First-principles data

## Nb2O2IBr3 [P1], +1% uniaxial strain along [010]
HISS results
calculated bandgap: 2.11 eV

## ZnHfSiO5 [C2/c]
r2SCAN meta-GGA results
remark: without LO-TO splitting
highest-frequency Γ mode without LO–TO splitting: 1009 1/cm

## sodium tin cadmium telluride (Na2SnCd2Te4) [C2/m]
EV93 results
mean high-frequency relative permittivity: 8.395
directionally averaged long-wavelength refractive index: 2.897

## Al3P2As [Pmn21]
DFT-LDA results
reciprocal of the direction-averaged inverse hole effective mass: 0.397 m_0